With GLLB-SC, we obtain for orthorhombic Cd5HgSTe5 (Pmm2, no. 25) a reciprocal of the direction-averaged inverse hole effective mass of 0.166 m_0. With rev-vdW-DF2, we obtain for monoclinic C2F6Se (P2_1/m, no. 11) (at 3 GPa) (remark: doubtful) a reciprocal of the direction-averaged inverse hole effective mass of 6.153 m_0. Calculations on ZnAlNO (Pmc21) with LDA (remark: doubtful) yield a reciprocal of the direction-averaged inverse hole effective mass of 0.964 m_0. Calculations on monoclinic MgZn2InGaO6 (Pm, no. 6) (+0.5% biaxial strain in the (001) plane) with r2SCAN yield a reciprocal of the direction-averaged inverse hole effective mass of 1.009 m_0, an E(ε) − E(0) of 0.516 meV per atom and an avg. in-plane stress (+ = tension) of 1.513 GPa. With rVV10, we obtain for CH4N2S (Pmc21) (remark: doubtful) a reciprocal of the direction-averaged inverse hole effective mass of 1.436 m_0. Calculations on monoclinic C4H4O2 (P2_1, no. 4) with rVV10 (remark: doubtful) yield a reciprocal of the direction-averaged inverse hole effective mass of 3.205 m_0. With PBEsol, we obtain for Ca3GeO5 (P-43m) (-1.5% biaxial strain in the (001) plane, other dimensions held) (remark: doubtful) a reciprocal of the direction-averaged inverse hole effective mass of 1.890 m_0. Calculations on orthorhombic CaMgTi4O10 (Amm2, no. 38) (+1% uniaxial strain along [001]) with r2SCAN yield a reciprocal of the direction-averaged inverse hole effective mass of 2.344 m_0, an E(ε) − E(0) of 0.450 meV per atom and a uniaxial stress (+ tensile, − compressive) of 1.034 GPa. With MS0, we obtain for CdPbMg2O4 (Pmm2) a reciprocal of the direction-averaged inverse hole effective mass of 2.006 m_0 and a median optical excitation energy of 5.886 eV. Calculations on tetragonal Rb2SiH5F (I4mm, no. 107) with SCAN yield a reciprocal of the direction-averaged inverse hole effective mass of 1.627 m_0. Calculations on cubic CdSc2O4 (Fd-3m, no. 227) (at 4 GPa) with r2SCAN (remark: doubtful) yield a reciprocal of the direction-averaged inverse hole effective mass of 0.938 m_0. With PBEsol, we obtain for triclinic Au8SiGe3S12 (P1, no. 1) (on the lattice of Ag8SiGe3S12) a reciprocal of the direction-averaged inverse hole effective mass of 0.930 m_0. With AK13, we obtain for Ca2HfTiO6 (P4/mbm) (remark: doubtful) a reciprocal of the direction-averaged inverse hole effective mass of 0.890 m_0. Calculations on monoclinic Cs2Hg2S3 (C2/m, no. 12) with HLE17 (remark: doubtful) yield a reciprocal of the direction-averaged inverse hole effective mass of 1.036 m_0. Calculations on monoclinic C28Cl14O6 (P2_1/c, no. 14) with PBEsol+D3 (remark: doubtful) yield a reciprocal of the direction-averaged inverse hole effective mass of 2.776 m_0. With PBEsol, we obtain for rhombohedral Cd6ZnS2Se5 (R3m, no. 160) a reciprocal of the direction-averaged inverse hole effective mass of 0.192 m_0.